DFT results

We ran r²SCAN on monoclinic Cu5Au4O11 in C2 and found that its mass density is 8.33 g cm⁻³ and its cohesive energy (E_coh) is 3.63 eV/atom.
We ran r2SCANh on tetragonal LiYS2 in I4_1/amd and found that its mean atomic volume is 21 Å³ per atom.